Compound, Space group, Method, ε_2^inter(3 eV), ε_2^inter(5 eV)
B4Ti3W, Pm, DFT-r2SCAN, 16, 10